rVV10 predicts that As_Te (site 1 of 7) in ordered WS0.25Te1.75 (space group P3m1) (1 in every 28 substituted) (remark: doubtful) has a net spin magnetisation per cell of 0.333 Bohr magnetons and a maximum local spin moment of 0.050 Bohr magnetons.